Calculated properties

[r2SCAN] Sc9B (P-6m2): density = 3.06 g/cm³, energy above competing phases = 9 meV/atom, cohesive energy = 4.37 eV/atom, states at Fermi level = 0.75 per eV per atom
[r²SCAN+rVV10] RuSn2Se6 (C2/m): density = 6.45 g/cm³, energy above competing phases = 43 meV/atom, cohesive energy = 3.75 eV/atom
[r2SCAN] W3Zn10O16 (P3), without spin polarization: density = 6.67 g/cm³, cohesive energy = 4.53 eV/atom
[r2SCAN] CaIr2O5 (Pnma): density = 9.50 g/cm³, energy above competing phases = 126 meV/atom, cohesive energy = 5.23 eV/atom, states at Fermi level = 0.36 per eV per atom